r2SCAN+rVV10 gives the band of the antisymmetric N-H stretch of weakly hydrogen-bonded NH2 bonded to Si (mixed with the symmetric N-H stretch of hydrogen-bonded NH2 bonded to Si; one mode per cell) at the reacting site before the step N-H* + HfCl4 → N-HfCl3* + HCl on amorphous Si3N4 slab bearing 4.3 NH2 and 4.3 NH per square nanometer of surface (lateral cell size 1.2 nm²) (remark: such values missed their lab check in r2SCAN+rVV10; one small patch, and a learned potential made the glass; rough for a hydrogen-bonded group) a Morse estimate of the anharmonic vibrational wave number of 3354 1/cm.